Computed values

Calculations on a free-standing 2D crystal of VSeTe with GGA-PBE yield a largest local magnetic moment (spin contribution) of 0.971 μB.